When Mn4Sb3Te in P-6m2 is calculated with r²SCAN, the volume is 23 Å³/atom.